GGA-PBEsol gives a Bi atom occupying a Ta lattice site in C15 TaCr2 (1 in every 8 substituted) a density of states within about 0.4 eV of the Fermi energy of 1.006 states/eV per atom.